| Crystal | Case | Method | Remark | non-dissociative adsorption energy (negative if bound) [eV] |
|---|---|---|---|---|
| clean TiN(100) | MoO2Cl2 adsorbed on a full inhibitor layer of 2,2,6,6-tetramethyl-3,5-heptanedione (enol) (bound by Hthd → C11H19O2* + ½ H2; 1.7 per nm²), less one molecule per cell,, cell footprint 1.78 nm² | r2SCAN+rVV10 | not checked against measurements; its electronic state is in doubt | -4.82 |
| amorphous SiO2 with 4.1 OH per nm² | dicobalt hexacarbonyl tert-butylacetylene adsorbed on a full inhibitor layer of (dimethylamino)trimethylsilane (bound by SiMe3(NMe2) + H* → SiC3H9* + C2H7N; 2.8 per nm²), less one molecule per cell,, 1.45 nm² cell | optB88-vdW//r2SCAN+rVV10 | not checked against measurements; one patch of a glass that a learned potential made; the slab has a lower form | -1.18 |
| a-HfO2 with 6.7 F/nm² | MoCl5 adsorbed on a full inhibitor layer of butanethiol (bound by BuSH + F* → C4H9S* + HF; 4.2 per nm²), less one molecule per cell,, cell footprint 1.19 nm² | optB88-vdW//r2SCAN+rVV10 | not checked against measurements; one patch of a glass that a learned potential made; the slab has a lower form | -1.21 |
| NH2/H-terminated Si(100)-(2×1) (one of each per dimer, all NH2 on the same side of the dimer row) | MoO2Cl2 adsorbed on a full inhibitor layer of butanethiol (bound by BuSH + NH2* → C4H9S* + NH3; 3.4 per nm²), less one molecule per cell,, cell footprint 1.18 nm² | HSE06-D3(BJ)//r2SCAN+rVV10 | not checked against measurements | -1.33 |